Crystal, Space group, Theory, net spin moment [μB per atom]
GaTiAsO6, "P321, #150", r2SCAN+rVV10, 0.0
Mn3RuSi4, "R3, #146", DFT-r2SCAN, 0.9
FeTiAsSe2, "P21/m, #11", r2SCAN+rVV10, 0.0
BaCo2O4, "Cmc21, #36", DFT-r2SCAN, 0.0
VPt2Al4, "R-3m, #166", DFT-r2SCAN, 0.4
BiVO4, P21/c, DFT-r2SCAN, 0.0
Mn2VTe5, "P1, #1", r2SCAN+rVV10, 1.1
ZrSb2, Pnnm, r2SCAN+rVV10, 0.0
Na2Ti4OsVO14, "R3m, #160", r2SCAN+U, 0.0
ScAl4Bi, "I4/mmm, #139", r2SCAN+rVV10, 0.0
HfFeAlH, C2/m, DFT-r2SCAN, 0.0
MnCr2VTe6, R-3, DFT-r2SCAN, 1.2
TiVO3, R-3, r2SCAN+U, 0.0
ScBO3, P-1, DFT-r2SCAN, 0.0
RbKAuBi, "Ama2, #40", r2SCAN+rVV10, 0.0
Mn2ZnAl, "Fm-3m, #225", DFT-r2SCAN, 1.7
LiTi(HF2)F4, "P-1, #2", HSEsol, 0.0
GeO2, "Fd-3m, #227", DFT-r2SCAN, 0.0
Y2PtSe5, P-3m1, r2SCAN+rVV10, 0.0
Sr2Nb2O5, "P4/mmm, #123", DFT-r2SCAN, 0.1
AgCuPO4, "P-1, #2", r2SCAN+rVV10, 0.0
MgAuInSe2, P-3m1, r2SCAN+rVV10, 0.0
Pa2CrSi2, "Amm2, #38", DFT-r2SCAN, 0.0
B6As, "Cmcm, #63", r2SCAN+rVV10, 0.0